1. ordered CsKTe0.25Se0.75 (I4mm): r2SCAN m_e* 0.29 m₀
2. PtSn4S3Se7 (Cm): rev-vdW-DF2 (remark: doubtful: differences from other cells or methods may come from unequal k-meshes, smearings or other settings) m_e* 0.66 m₀
3. CaSb2F12 (C2): HSE06+D3(BJ) m_e* 0.81 m₀
4. Bi3Sb3S2Te7 (P1), sheet, 2 layers: r2SCAN+D3(BJ) m_e* 0.21 m₀
5. ordered AlP0.4Sb0.6 (Imm2): LDA m_e* 0.38 m₀
6. CdPb3S2Se2 (R-3m): PBEsol m_e* 0.21 m₀
7. HfCs2BrCl4I (I4mm): LDA (remark: doubtful) m_e* 1.65 m₀
8. ordered Sn0.8Ge0.2S0.2Se1.8 (Cm): LDA (remark: doubtful: the gap is so narrow that the bands may be inverted) m_e* 0.36 m₀